First-principles data

crystal  space group  functional  remark  formation energy per atom [eV per atom]
Cs2AgCoI4Cl2  No. 12  rSCAN  doubtful: it includes the strain energy of another functional's geometry  -1.09